First-principles data

According to r2SCAN+rVV10, PtSeS (P21/m) has a root-mean-square displacement of Pt along one axis at 0 K of 0.029 Å, a root-mean-square displacement of Se along one axis at 0 K of 0.038 Å and a root-mean-square displacement of S along one axis at 0 K of 0.046 Å.